First-principles data

GGA-PBEsol run on Ru (0001) [R-3m], thickness t = 17.1 Å finished: density of electronic states g(E) within roughly 0.2 eV on either side of the Fermi level = 0.984 states/eV per atom
HSE run on W3MoGeSi7 [Imm2], neutral W vacancy (next to 2 Ge and 8 Si), 36-atom cell, from the pure elements (remark: doubtful: it includes the strain energy of another functional's geometry) finished: defect formation energy = 3.2 eV
r²SCAN run on LiCNS (0 1 0) [Pnma], thickness t = 3.6 Å finished: valence band maximum below the vacuum level = 6.8 eV
r²SCAN run on K2HgSeTe [P21/m], Sb_{Se} center, 1/6 substitution finished: computed largest gap near EF = 0.905 eV, computed E_gap (HOMO-LUMO) = 0.905 eV
r²SCAN run on Co3PdNi2 [P3m1], (11-20) surface, 3.8 Å film finished: magnetization M = 1.3 Bohr magnetons per atom
r2SCAN+rVV10 run on rocksalt SnSe, As_{Sn} center, 1/16 substitution (remark: doubtful: the cells may differ in a second way, such as a distortion that only some of them made, so their differences needn't come from the stated change) finished: energy of substitution = 1.5 eV
LDA run on MgZnSiO4 [Pmc21], v_{Si}^{0} center, 28-atom host supercell (remark: doubtful: the moment doesn't fit the electron count, so bands are partly filled on this k-mesh) finished: computed largest gap near EF = 2.954 eV, computed E_gap (HOMO-LUMO) = 0.000 eV
r²SCAN run on Cu2CdGeSSe3 [P1] finished: cell parameter a = 5.702 Å, lattice parameter b = 5.702 Å, c lattice constant = 6.760 Å